Formula	Functional	Remark	Result
gas-phase reaction [HfBr4]2 → 2 HfBr4	CCSD(T)//PBE0-D3(BJ)	not checked against measurements	dissociation enthalpy (T = 298 K) 30.5 kJ mol⁻¹
gas-phase reaction [HfCl4]2 → 2 HfCl4	PBE0-D3(BJ)	not checked against measurements	dissociation enthalpy (T = 298 K) 33.8 kJ mol⁻¹; ΔS_rxn at 298 K and 1 bar 153 J/(mol K)